## Al5Hf3B [R32, no. 155]
OFR2 results
remark: doubtful: the cell and its end members may not have kept one structure
energy relative to the composition-weighted average of HfB2 and HfAl2 in their P6/mmm forms: 246.6 meV atom⁻¹